{"formula": "wurtzite GaN", "sg": "P63mc", "case": "Be on Ga's site next to interstitial F, charge -1, Cs symmetry, atom: the defect's Be, with 1 F and 3 N as neighbours", "xc": "r2SCAN meta-GGA", "highest single-atom vibrational wavenumber with all other atoms frozen [cm^-1]": 714, "single-atom vibrational frequency along the axis of intermediate stiffness with all other atoms frozen [cm^-1]": 542, "single-atom vibrational frequency in the softest direction with all other atoms frozen [cm^-1]": 521}
{"formula": "3C-carborundum", "case": "phosphorus-boron pair (P_Si–B_C), 3C polytype, charge 0, C3v symmetry, atom: the defect's B, with 1 P and 3 Si as neighbours", "xc": "r2SCAN meta-GGA", "highest single-atom vibrational wavenumber with all other atoms frozen [cm^-1]": 817, "single-atom vibrational frequency along the axis of intermediate stiffness with all other atoms frozen [cm^-1]": 788, "single-atom vibrational frequency in the softest direction with all other atoms frozen [cm^-1]": 787}
{"formula": "diamond-cubic germanium", "sg": "Fd-3m", "case": "sulfur on a lattice site, at the measured lattice, charge +1, Td symmetry, atom: the defect's S, with 4 Ge as neighbours", "xc": "RPBE", "remark": "the cell may be too small", "ωE (stiffest axis, all other atoms clamped, 64-site cell, 1 k-point) [cm^-1]": 202}
{"formula": "beta-gallia", "case": "silicon-nitrogen pair (Si_Ga–N_O), charge 0, at a 4-fold site of O and a 4-fold site of Ga, Cs symmetry, atom: the defect's N, with 1 Si and 3 Ga as neighbours", "xc": "r2SCAN meta-GGA", "highest single-atom vibrational wavenumber with all other atoms frozen [cm^-1]": 833, "single-atom vibrational frequency along the axis of intermediate stiffness with all other atoms frozen [cm^-1]": 574, "single-atom vibrational frequency in the softest direction with all other atoms frozen [cm^-1]": 522}
{"formula": "2H-molybdenum(IV) sulfide", "sg": "P6_3/mmc", "case": "nitrogen-chlorine pair (N_S–Cl_S), 2H polytype, at the measured lattice, charge -1, Cs symmetry, atom: the defect's N, with 3 Mo as neighbours", "xc": "r2SCAN meta-GGA", "highest single-atom vibrational wavenumber with all other atoms frozen [cm^-1]": 583, "single-atom vibrational frequency along the axis of intermediate stiffness with all other atoms frozen [cm^-1]": 561, "single-atom vibrational frequency in the softest direction with all other atoms frozen [cm^-1]": 517}
{"formula": "theta-aluminium oxide", "sg": "C2/m", "case": "hydrogen-vacancy pair (H_i–V_Al), charge -2, Cs symmetry, atom: the defect's H, with 1 O as neighbours", "xc": "r2SCAN meta-GGA", "highest single-atom vibrational wavenumber with all other atoms frozen [cm^-1]": 3576, "single-atom vibrational frequency along the axis of intermediate stiffness with all other atoms frozen [cm^-1]": 888, "single-atom vibrational frequency in the softest direction with all other atoms frozen [cm^-1]": 588}